Calculated properties

harmonic transition-state theory on r2SCAN+rVV10//rev-vdW-DF2 run on reaction AlH3(N(CH3)3)* → AlH3* + N(CH3)3* on Al-terminated Al3Ta(110) precovered with 5.7 I per nm², supercell area of 1.4 nm² (remark: the same calculation in rev-vdW-DF2 missed its lab check on clean surfaces' barriers; the surface itself rearranges; the layer rearranges into a higher form than its reference, and a lower one may exist; only an estimate, as no saddle converged; may be too fast, as any rise to the separated fragments isn't counted) finished: log10 of the reactive uptake coefficient at 300 °C, excluding site blocking by the layer = -0.6
ωB97M-V/SMD//B3LYP-D4 run on Zr–N bond breaking by HF2⁻(aq) in the Zr(OH)3-NHZr(OH)3 cluster model of an oxidized Zr nitride surface, extra explicit waters: 3, etchant: 1 M, path: new group binds to the metal first (remark: this method missed its lab check; the metal has fewer neighbors than in many solids, so may react far more easily than its film; the metal may hold too few waters; ωB97M-V's barriers on metals are below measured ones; forms with a further bridge, which can be much lower, were left out) finished: gas-phase electronic contribution to ΔG‡ at 25 °C = 64.7 kJ mol⁻¹, continuum solvation contribution to the Gibbs energy of activation at 25 °C = 1.4 kJ mol⁻¹, zero-point energy contribution to the Gibbs free energy of activation at 25 °C = -1.1 kJ mol⁻¹, thermal enthalpy contribution to ΔG‡ at 25 °C = -0.1 kJ mol⁻¹, −TΔ‡S (25 °C) = 0.0 kJ mol⁻¹
r2SCAN-D4//ωB97X-D3(BJ) run on the gas-phase protolysis Ti(CH3O)3I + CH3OH → Ti(CH3O)4 + HI (remark: the same calculation in ωB97M-V missed its lab check on transition metals' reaction enthalpies) finished: reaction enthalpy ΔH_r (298 K) = 24.9 kJ mol⁻¹
r2SCAN+rVV10//rev-vdW-DF2 run on reaction NH3* + O* → NH2* + OH* on Ir(111) precovered with 6.8 CN per nm², supercell area of 1.03 nm² (remark: not checked against measurements; the layer rearranges into a higher form than its reference, and a lower one may exist; the search may have missed a lower arrangement of the layer) finished: reaction energy for separately adsorbed reactants and products = 0.82 eV
rev-vdW-DF2//r2SCAN+rVV10 run on SiH2(NEt2)2 adsorbed on bare β-Si3N4(0001), coverage 0.67 per nm², reacted: split into SiC8H21N2 (on N and Si) and H (on Si), 1 Si-H bond opened (remark: not checked against measurements; the surface is metastable, as it has a lower form; other products may be lower) finished: adsorption energy of the reacted state relative to the gas-phase molecule (negative if exothermic) = -4.92 eV
HSE06//r2SCAN+rVV10 run on anatase-phase TiO2(001) slab, bare at the start, after O → 2 Br replacement at 7.0 O sites per nm², reaction O(surface) + Br2(g) → 2 Br(surface) + 1/2 O2(g), 1.28 nm² supercell (remark: not checked against measurements; a rebuilt layer, which a real surface needn't reach; the starting surface has a lower form) finished: mean ΔE_rxn from zero up to this coverage = 0.82 eV
PBEsol on rescaled r2SCAN geometries run on cubic CoSi (cobalt monosilicide) in P2_13, #198, one S atom captured by the Si monovacancy, S with 7 Co and 6 Si neighbors (remark: not checked against measurements; the small cell strains the interstitial, raising its energy) finished: E_b of interstitial S to the vacancy (no ZPE, E_b > 0 for attraction) = 7.59 eV, vacancy trap binding energy for the sulfur interstitial (attraction positive, r2SCAN ZPVE included) = 7.62 eV
ωB97M-V/SMD//B3LYP-D4 with 12 explicit outer waters and a learned potential's vibrations run on the aqueous conversion of [Ce(C5H7O2)2(H2O)4]⁺ (square antiprismatic, doublet, ligand bound by 4 carbonyl O) to [Ce(C5H7O2)2(H2O)5]⁺ (capped square antiprismatic, doublet, ligand bound by 4 carbonyl O), balanced by liquid water; ligand, in any protonation state: acetylacetonate (remark: not checked against measurements; unsure by about 10 kJ/mol) finished: standard ΔG at 25 °C = 20.0 kJ mol⁻¹
r2SCAN+rVV10 run on Q³ α-cristobalite SiO2(101) surface (4.9 SiOH nm⁻²), band of the bend of OH bonded to Si (mixed with the Si-O stretch of OH bonded to Si; motion of the slab's own bonds; the 3rd highest in wavenumber of 3 such; 3 modes per cell) at the reacting site after the step O-H* + RuCpEt(CO)2 → O-Ru(C5H5)(CO)2* + C2H6, 1.6 nm² surface cell (remark: such values missed their lab check in r2SCAN+rVV10; the product may have lower forms) finished: lower end of the band's harmonic frequency range = 869 cm-1, position of the band's highest-lying mode in the harmonic approximation = 901 cm-1
rev-vdW-DF2 run on AlH3Cl* → AlH2Cl* + H* on the Al-terminated Ni2Al3(10-11) surface (remark: this method missed its lab check) finished: intrinsic activation energy of the surface step, from the adsorbed reactant = 0.40 eV
RPBE + harmonic transition-state theory on rescaled rev-vdW-DF2 geometries and vibrations run on N diffusion into the Ru(10-11) surface, initial state: most stable surface site, final state: most stable subsurface site down to 2.15 Å, moving atom: the most weakly adsorbed of 3 N per cell (4.5 nm⁻²), others remain adsorbed (remark: not checked against measurements) finished: log10 of the rate coefficient in 1/s at 200 °C = -6.7, log10 of the rate coefficient in 1/s at 300 °C = -3.1, log10 of the rate coefficient in 1/s at 400 °C = -0.7
HSE06-D3//r2SCAN+rVV10 run on MoO2Cl2 adsorbed on bare zinc-blende ZnS(110), coverage 0.82 per nm², intact (remark: the same calculation in r2SCAN+rVV10 missed its lab check) finished: ΔE_ads (negative means binding) = -1.33 eV
HSE06 on r2SCAN geometries run on indium zinc oxide (amorphous, 5 In per 1 Zn), O atom (bonded to 3 In and 1 Zn; 3.34 Å from the defect) at an O vacancy (charge +2; the missing O was bonded to 2 In and 2 Zn; nearest metals Zn at 2.3 Å, In at 2.4 Å, In at 2.4 Å, Zn at 2.7 Å and In at 3.8 Å) (remark: such values missed their lab check; a learned potential made the glass) finished: C_Q(¹⁷O) = -1.89 MHz
PBEsol on r2SCAN+rVV10 geometries run on a shorted capacitor of wurtzite Al0.67Sc0.33N (0001) between Pt(111) electrodes, 8 cation planes thick, ordered alloy with zigzag chains of the rarer cation, fcc Pt strained to fit the film, abrupt single-domain model, with Ru in place of the metal of the electrode's first plane at its top interface, at the top electrode (remark: the same calculation in r2SCAN+rVV10 missed its lab check; an electrode reconstructed; includes any change in the interface's bonding) finished: ferroelectric modulation of the electron barrier height (polarisation away from minus towards the electrode) = -0.21 eV
r2SCAN run on initially bare cubic TaN(100), then modified (added O: 2.6 per nm²), recoil ejection of O from the surface, O knocked outward at 0° to the surface normal, no atom higher, 1 O-Ta bond to the substrate, 0.77 nm² supercell at 0 K (remark: not checked against measurements; r2SCAN probably overstates the slab's magnetism) finished: energy to remove a neutral O atom to infinity without relaxation = 8.63 eV
r2SCAN run on cubic AlSc in Pm-3m, #221, free-standing (110) nanofilm (thickness 1.43 nm), 6-atomic-layer-thick film finished: Fermi-level DOS per atom = 0.399 states/(eV atom)
rev-vdW-DF2//r2SCAN+rVV10 run on initially bare Si(111), with adatoms and rest atoms (2×2), after adsorbing 5.9 HF per nm², removal of one surface atom as SiF2(g), 1.53 nm² cell (remark: not checked against measurements; a rebuilt layer, which a real surface needn't reach; an upper bound) finished: removal energy of the most easily removed site found, with surface species providing any ligands = 1.97 eV
PBEsol with a finer k-mesh on r2SCAN+rVV10 geometries run on short-circuited Mo(110)/HfO2(001)/Mo(110) capacitor with a polar Pca2_1 film, 8 cation planes thick, bcc Mo strained to fit the film, abrupt single-domain model, polarization counted from cubic fluorite, with 1/2 N added for each outermost cation at its top interface, polarized toward the top interface (remark: not checked against measurements; includes any change in the interface's reconstruction) finished: nitrogen addition energy measured from the stoichiometric interface, with an uncorrected N2 reference at 0 K = -2.16 eV per N added
HSE06 run on H interstitial near the amorphous La2O3/amorphous SiO2 interface, distance to interface 2 = 1.6 Å, in a-La2O3, local coordination 1 La + 1 O at q = +1, 4 La at q = -1 (remark: one site in one model) finished: net spin moment of the cell at charge +1 = 0.00 Bohr magnetons, shortest bond length of the H atom, to O, charge state +1 = 0.968 Å, intrinsic atomic orbital (IAO) partial charge of H in charge state +1 = 0.36 e
HSE06 on r2SCAN geometries run on amorphous Ga-Zn oxide (Ga:Zn = 1:5), O atom (bonded to 1 Ga and 2 Zn; 3.02 Å from the defect) at an O vacancy (charge +2; the missing O was bonded to 1 Ga and 3 Zn; nearest metals Zn at 1.8 Å, Zn at 2.1 Å, Zn at 2.3 Å, Ga at 2.5 Å and Zn at 3.2 Å) (remark: such values missed their lab check; a learned potential made the glass) finished: C_Q(¹⁷O) = 4.80 MHz
r2SCAN run on C substituted at Si sites of the B20 CoSi(001)/bcc Ta(110) coincidence interface, most compressed Si site, 1.15 nm² per solute atom, 6:15 surface-cell supercell match, 1° in-plane twist, strain of 2.7% and -3.2% applied to Ta (remark: not checked against measurements; an idealized interface, with no sites tried inside the Ta; r2SCAN probably overstates its magnetism; a lower structure may exist; a lower, rearranged form isn't counted; may not be fully relaxed; the host has moments that may be an artifact; the interface was relaxed in a higher electronic state) finished: segregation energy relative to a substitutional site in bulk CoSi (negative = favorable segregation) = -0.81 eV
r2SCAN run on amorphous In-Ga-Zn oxide (In:Ga:Zn = 3:2:1), Ga atom (bonded to 4 O; 3.58 Å from the defect) at interstitial H (charge -1; as H on metal; nearest metals In at 1.8 Å, In at 1.9 Å, Ga at 2.9 Å, Ga at 3.0 Å and Ga at 3.1 Å) (remark: such values missed their lab check; a learned potential made the glass; usually not the lowest form at this charge; includes a lasting rearrangement of the glass; the sign means little, as η is near 1) finished: nuclear quadrupole coupling constant C_Q of ⁷¹Ga = -20.2 MHz, η_Q = 0.98
rev-vdW-DF2 run on CH2N adsorbate on Al/Cu-terminated η2-CuAl(001) slab (axes b < c < a) (remark: this method missed its lab check) finished: E_f [CH4(g)/NH3(g)/H2(g) reference] = 1.00 eV
r2SCAN run on initially clean m-HfO2(-111) carrying 0.8 added HF per nm², recoil ejection of HfF from the surface, outward-normal kick to the whole HfF group incl. shared ligands, 6 Hf-O and 1 F-Hf bonds to the surface, Hf 1.71 Å below the highest atom, 1.31 nm² cell, 0 K finished: mean Bader charge on the bonded O neighbors before the kick = -1.30 e
r2SCAN molecular dynamics run on fluorinated monoclinic ZrO2(-111), with 18.0 F per nm², recoil ejection of F from the surface, kick 25° from the outward normal at a random open azimuth to the F atom, which has 1 F-Zr bond to the surface and is outermost, 1.33 nm² cell at 0 K (remark: not checked against measurements) finished: estimated outward kinetic energy E_k retained by the fluorine atom after ejection by a recoil of 8.559 eV = 0.16 eV, estimated outward kinetic energy E_k retained by the fluorine atom after ejection by a recoil of 9.289 eV = 0.71 eV, estimated outward kinetic energy E_k retained by the fluorine atom after ejection by a recoil of 10.54 eV = 1.66 eV
HSE06 run on indium substituting for hafnium near the interface of amorphous HfO2 on amorphous InGaZn4O7, within a-HfO2, 0.6 Å beyond interface 2, first shell of 7 O (remark: one site in one model; involves a charge at which the stack's own anions bond to each other; not converged with the cell's size; this method missed its lab check; includes rebonding) finished: mass-weighted structural difference between the equilibrium geometries in charge states +1 and -1 = 10.2 amu^½ Å
DD-r2SCAN run on 4H-silicon carbide, defect pair of substitutional Mg on the Si site and substitutional Be on the Si site, h-site Si next to h-site Si, N↑ − N↓ equivalent to 2 μB with defect charge 0 and 1 μB with defect charge -1, not the ground-state form but a metastable one at charge -1 (remark: the spin is unsure; such values missed their lab check) finished: PL FWHM (0 K, hole capture, initial charge -1) = 0.35 eV
r2SCAN on HSE06 geometries run on beta-Ga2O3 in C2/m, N on O's site next to interstitial Li, charge +1, spin 1/2, on the O site with 3 Ga at a mean 1.87 Å, about C1 symmetry finished: total spin population on the Ga atoms = -0.02 electrons, total spin population on the Li atoms = 0.00 electrons, total spin population on the N atoms = 0.87 electrons, total spin population on the O atoms = 0.14 electrons
PBEsol run on atomic Ni on a single PtSe2 sheet (1T polytype, isolated adatom) (remark: the same calculation in r2SCAN+rVV10 missed its lab check on metal adatoms) finished: adsorption energy referenced to the isolated gas-phase atom (negative if bound) = -3.568 eV
HSE06 run on O vacancy decorated with 2 H atoms in the interfacial region of Al2SiO5 on GaN(0001), 0.8 Å into amorphous Al2SiO5 from interface 1 (Ga face, (0001), of GaN) (remark: one site in one model; a metastable level; the passivant doesn't stay bonded at the defect; its depth differs with its charge; this method missed its lab check) finished: thermodynamic charge transition level ε(+4/+3) referenced to the GaN valence band maximum = 2.21 eV, thermodynamic charge transition level ε(+3/+2) referenced to the GaN valence band maximum = 0.44 eV
ωB97M-V//ωB97X-D3(BJ) run on gas-phase proton-transfer reaction NiCl2 + HI → NiClI + HCl (remark: this method missed its lab check on transition metals' reaction enthalpies) finished: reaction enthalpy ΔH_r (298 K) = -15.5 kJ mol⁻¹, molar Gibbs energy change on reaction at 100 °C and a pressure of 1 bar = -16.7 kJ mol⁻¹, molar Gibbs energy change on reaction at 200 °C and a pressure of 1 bar = -16.9 kJ mol⁻¹, molar Gibbs energy change on reaction at 300 °C and a pressure of 1 bar = -17.1 kJ mol⁻¹, molar Gibbs energy change on reaction at 400 °C and a pressure of 1 bar = -17.3 kJ mol⁻¹
ωB97M-V without VV10//ωB97X-D3(BJ) run on gaseous S(NMe2)2, name: bis(dimethylamido)sulfur (remark: not checked against measurements) finished: mean static electronic polarizability volume α′ = 13.5 Å^3